Simulation summary

## Ge (Fd-3m) with P on 0.463% of the Ge sites (2.0×10²⁰ cm⁻³), periodic array of neutral dopants, at the undoped r2SCAN lattice, no spin-orbit coupling, conduction band edge taken at L
r2SCAN results
remark: not checked against measurements
root-mean-square matrix element for electron scattering by dopants, multiplied by the cell volume, at wavevector transfer 1.11 Å⁻¹ and 0.03 eV from the band edge: 76 eV Å³

## Al-doped InGaZnO4 (R3m, 11.1% of Ga sites substituted, 1.4×10²¹ cm⁻³), layered Ga/Zn ordering, periodically repeated neutral impurities, r2SCAN lattice of the pure host crystal, spin-orbit coupling not included
LAK on r2SCAN geometries results
remark: not checked against measurements
root-mean-square matrix element for electron scattering by dopants, multiplied by the cell volume, at wavevector transfer 0.73 Å⁻¹ and 1.51 eV from the band edge: 34 eV Å³

## P63mc phase of ZnO incorporating 2.6×10²¹ La atoms per cm³ in place of 6.25% of its Zn atoms, periodic dopants in charge state q = 0, undoped lattice parameters from r2SCAN, w/o SOC
HSE06 on r2SCAN geometries results
remark: not checked against measurements
root-mean-square matrix element for electron scattering by dopants, multiplied by the cell volume, at wavevector transfer 0.60 Å⁻¹ and 1.05 eV from the band edge: 75 eV Å³

## InGaZnO4 (R3m) with Si on 11.1% of the In sites (1.4×10²¹ cm⁻³), crystal with Ga and Zn in separate layers, periodic array of neutral dopants, at the undoped r2SCAN lattice, no spin-orbit coupling
HSE06 on r2SCAN geometries results
remark: not checked against measurements
root-mean-square matrix element for electron scattering by dopants, multiplied by the cell volume, at wavevector transfer 0.73 Å⁻¹ and 1.51 eV from the band edge: 52 eV Å³

## Ti-doped InGaZnO4 (R3m, 25% of Zn sites substituted, 3.1×10²¹ cm⁻³), layered Ga/Zn ordering, periodically repeated neutral impurities, r2SCAN lattice of the pure host crystal, spin-orbit coupling not included
r2SCAN results
remark: not checked against measurements; dopant states pin the Fermi level, so the carrier count is an estimate
root-mean-square matrix element for electron scattering by dopants, multiplied by the cell volume, at wavevector transfer 1.12 Å⁻¹ and 2.69 eV from the band edge: 8 eV Å³

## In2O3 (Ia-3) with Ti on 3.12% of the In sites (9.5×10²⁰ cm⁻³), periodic array of neutral dopants, site beside 6 O, at the undoped r2SCAN lattice, site symmetry 2, no spin-orbit coupling
LAK on r2SCAN geometries results
remark: not checked against measurements; another form is close in energy, and other methods may prefer it
root-mean-square matrix element for electron scattering by dopants, multiplied by the cell volume, at wavevector transfer 0.62 Å⁻¹ and 1.21 eV from the band edge: 47 eV Å³

## InGaZnO4 (R3m) with Ge on 11.1% of the In sites (1.4×10²¹ cm⁻³), crystal with Ga and Zn in separate layers, periodic array of neutral dopants, at the undoped r2SCAN lattice, no spin-orbit coupling
r2SCAN results
remark: not checked against measurements
root-mean-square matrix element for electron scattering by dopants, multiplied by the cell volume, at wavevector transfer 0.73 Å⁻¹ and 1.51 eV from the band edge: 15 eV Å³

## Hf-doped InGaZnO4 (R3m, 25% of Zn sites substituted, 3.1×10²¹ cm⁻³), layered Ga/Zn ordering, periodically repeated neutral impurities, r2SCAN lattice of the pure host crystal, spin-orbit coupling not included
HSE06 on r2SCAN geometries results
remark: not checked against measurements
root-mean-square matrix element for electron scattering by dopants, multiplied by the cell volume, at wavevector transfer 1.12 Å⁻¹ and 2.69 eV from the band edge: 31 eV Å³

## W-doped InGaZnO4 (R3m, 25% of In sites substituted, 3.1×10²¹ cm⁻³), layered Ga/Zn ordering, periodically repeated neutral impurities, r2SCAN lattice of the pure host crystal, spin-orbit coupling not included
TASK on r2SCAN geometries results
remark: not checked against measurements; dopant states pin the Fermi level, so the carrier count is an estimate
root-mean-square matrix element for electron scattering by dopants, multiplied by the cell volume, at wavevector transfer 1.12 Å⁻¹ and 2.69 eV from the band edge: 17 eV Å³

## ZnO (P63mc) with Lu on 2.78% of the Zn sites (1.2×10²¹ cm⁻³), periodic array of neutral dopants, at the undoped r2SCAN lattice, no spin-orbit coupling
TASK on r2SCAN geometries results
remark: not checked against measurements
root-mean-square matrix element for electron scattering by dopants, multiplied by the cell volume, at wavevector transfer 0.60 Å⁻¹ and 1.05 eV from the band edge: 29 eV Å³

## tetragonal SnO2 (P42/mnm) with 4.17% of the Sn atoms replaced by Ti (1.1×10²¹ cm⁻³), periodic dopants in charge state q = 0, undoped lattice parameters from r2SCAN, w/o SOC
LAK on r2SCAN geometries results
remark: not checked against measurements
root-mean-square matrix element for electron scattering by dopants, multiplied by the cell volume, at wavevector transfer 0.65 Å⁻¹ and 1.50 eV from the band edge: 83 eV Å³

## Ga-doped In2O3 (Ia-3, 4.8×10²⁰ cm⁻³, 1.56% of In sites substituted), ordered neutral dopants, site CN = 6 (O neighbors), undoped-host lattice (r2SCAN), site sym. -3, w/o SOC
TASK on r2SCAN geometries results
remark: not checked against measurements; another form is close in energy, and other methods may prefer it
root-mean-square matrix element for electron scattering by dopants, multiplied by the cell volume, at wavevector transfer 0.54 Å⁻¹ and 0.99 eV from the band edge: 14 eV Å³